Crystal; Space group; Case; Method; Remark; Result
CdSnSb2; -; (110) slab, about 14 Å thick, with P for the outermost Sb; DFT-PBEsol; -; electron affinity 4.44 eV
Nb5WC3N3; P3m1, no. 156; boron on the nitrogen site (site 2 of 3), 1 in 12; DFT-HSE06; -; density of states within about 0.4 eV of the Fermi level 0.346 states/eV per atom
Cs4Cl3Br; I4/mmm, no. 139; -; DFT-HSE06; -; "lattice constant a 7.126 Å; lattice constant c 14.23 Å; density 3.299 g/cm³; mean distance to the nearest neighbour 3.525 Å; shortest distance between two atoms 3.468 Å"
RuPtNi2Al2; P4mm; (110) surface, 7.9 Å film; r²SCAN+rVV10; -; surface energy 2.23 J/m²
(110) Ag2Cu3F8 surface; C2/m, no. 12; 10.2 Å film; r²SCAN+rVV10; -; electron affinity 5.55 eV
(10-11) rhombohedral V2O3 surface; -; 6.0 Å film; HISS; -; largest spin moment on one atom 1.683 μB
Y3Ga; Cmmm, no. 65; -; DFT-PBEsol; -; bulk modulus 50 GPa
HfMoSi4; P4/mmm, no. 123; -; DFT-r2SCAN; -; "lattice constant a 3.221 Å; lattice constant c 8.436 Å; density 7.339 g/cm³; mean distance to the nearest neighbour 2.628 Å; shortest distance between two atoms 2.584 Å"
(110) TaPd surface; P4/mmm, no. 123; 9.8 Å film; r²SCAN-L; -; density of states within about 0.2 eV of the Fermi level 0.980 states/eV per atom
Sc6Bi3Te2S; C2/m, no. 12; -; PET-MAD-S 1.6 (machine-learned potential); -; "shear modulus (Hill average) 37.50 GPa; Young's modulus (Hill average) 93.69 GPa; highest zone-centre vibration of the computed cell 272.9 cm⁻¹; energy of mixing from Sc2BiTe and Sc2BiS in the R-3m structure 9.968 meV/atom; Poisson's ratio (Hill average) 0.249; longitudinal speed of sound in a polycrystal 4.121 km/s"
Fr4AuBr3; Cmmm, no. 65; neutral bromine-on-gold antisite defect, 32-atom cell, from the pure elements; DFT-PBEsol; -; defect formation energy -3.52 eV
Hf4NbC2N3; Cm, no. 8; neutral missing hafnium atom (site 4 of 4), 30-atom cell, from the pure elements; DFT-HSE06; doubtful: it includes the strain energy of another functional's geometry; defect formation energy 3.91 eV
Cs2InBiI6; R-3, no. 148; -; PET-OMat-S (machine-learned potential); -; "elastic constant C11 15.79 GPa; elastic constant C12 9.84 GPa; elastic constant C13 7.61 GPa; elastic constant C33 11.03 GPa; elastic constant C44 0.07 GPa"
V6W5Mo; C2/m, no. 12; -; OFR2; -; density of states within about 0.4 eV of the Fermi level 0.917 states/eV per atom
(010) Y3BiTe2 surface; C2/m, no. 12; 13.0 Å film; DFT-HSE06; -; calculated band gap 0.00 eV
(100) Ni2HfGe2 surface; I4/mmm, no. 139; 7.6 Å film; DFT-PBEsol; -; surface energy 2.06 J/m²
(110) Ag2Al surface; C2/c, no. 15; 8.2 Å film; DFT-PBEsol; doubtful: this method may have relaxed the cell to another structure than the given one; density of states within about 0.2 eV of the Fermi level 0.266 states/eV per atom
Zr6CN3; C2; -; DFT-HSE06; -; "density of states within about 0.4 eV of the Fermi level 0.282 states/eV per atom; energy of mixing from Zr3N2 and Zr3C2 in the Immm structure -21.49 meV/atom"
Y2AuCuSi2; P-6m2; Pt substituting for Cu, 1 in 4; DFT-r2SCAN; -; density of states within about 0.4 eV of the Fermi level 0.367 states/eV per atom
MgCd2S2Te; P3m1, no. 156; -; HISS+SOC; -; calculated band gap 0.99 eV
CoCrP2; P21/m, no. 11; -; DFT (LDA); -; density of states within about 0.2 eV of the Fermi level 0.603 states/eV per atom
(100) Mo2Rh2Pt5 surface; C2/m, no. 12; 8.2 Å film; DFT-PBEsol; -; density of states within about 0.2 eV of the Fermi level 0.994 states/eV per atom
2H-TaS2; P63/mmc; O substituting for S, 1 in 16; M11-L; doubtful: the cells may differ in a second way, such as a distortion that only some of them made, so their differences needn't come from the stated change; density of states within about 0.4 eV of the Fermi level 0.590 states/eV per atom
HfNb2Mo3; P4/mmm, no. 123; zirconium on the niobium site, 1 in 8; r²SCAN+SOC; doubtful: it includes the strain energy of another functional's geometry; substitution energy 0.57 eV
La2C2O; C2/c; -; DFT-r2SCAN; -; energy of formation -1.42 eV per atom
Ti3Co2Au3; P-62m, no. 189; copper on the gold site, 1 in 9; DFT-r2SCAN; -; "lattice constant a 6.809 Å; lattice constant c 2.929 Å; mean distance from the doped site to its 12 nearest neighbours 2.778 Å; change in volume per atom -1.278 %"
WMo3; P4/mmm, no. 123; neutral tungsten-on-molybdenum antisite defect (next to 4 Mo and 4 W), 32-atom cell, Mo-rich; DFT-r2SCAN; -; defect formation energy 0.02 eV
Ba6Bi3O2; I4/mmm, no. 139; neutral interstitial oxygen, 33-atom cell, from the pure elements; DFT-r2SCAN; -; defect formation energy -2.15 eV
Cu2CrGaO4; C2/m, no. 12; magnesium on the copper site, 1 in 8; DFT-r2SCAN; -; "net spin moment of the cell 0.961 μB; largest spin moment on one atom 2.580 μB"
TiCoAl; I4mm, no. 107; -; DFT-PBEsol; -; density of states within about 0.4 eV of the Fermi level 0.938 states/eV per atom
La2Pd4GaAs3; C222, no. 21; silver on the palladium site (site 3 of 3), 1 in 12; DFT-r2SCAN; -; density of states within about 0.4 eV of the Fermi level 0.436 states/eV per atom
Ta5Co; C2/m; -; PBEsol+SOC; -; density of states within about 0.2 eV of the Fermi level 0.730 states/eV per atom